Simulation summary

According to r2SCAN, NbAu (P4/mmm) has a V/N of 17.4 Å³ per atom.